| Formula | Space group | System | Theory | Result |
|---|---|---|---|---|
| orthorhombic dichromium boride | - | +2.4% (001) biaxial strain | PBEsol | DOS within ~0.4 eV of E$_{F}$ 0.840 states/eV per atom; E$_{strain}$ 20.70 meV per atom; average in-plane stress (tensile positive) 14.50 GPa |
| tetragonal Cu$_{2}$PdFe | No. 119 | uud state | r2SCAN | DOS within ~0.4 eV of E$_{F}$ 0.612 states/eV per atom; DOS spin polarization near E$_{F}$ -16.36 %; maximum site-projected spin moment 3.323 μB; energy difference E − E(ferromagnetic start) 52.44 meV per Fe atom |